Simulation summary

CaRbIBr2 [P4mm, tetragonal] by r2SCAN+rVV10 shifted to the HSE06 gap => no(589 nm) 1.77, refractive index nc at 589 nm 1.79
Rb2CdSiTe4 [I-42m] by r2SCAN+rVV10 shifted to the HSE06 gap => no(589 nm) 2.61, refractive index nc at 589 nm 2.92